According to PBEsol, NaH2AlCO5 [Imma, No. 74] (remark: doubtful) has a hole conductivity effective mass (directional harmonic mean) of 4.073 m₀.